{"compound": "orthorhombic Fe6GaGe", "space_group": "Amm2", "method": "PBEsol+DMFT", "maximum dynamically screened moment of a d shell in the paramagnetic state [Bohr magnetons]": 1.459, "highest instantaneous on-site magnetic moment of the d electrons [Bohr magnetons]": 2.177, "quasiparticle mass enhancement factor m*/m_b": 3.719}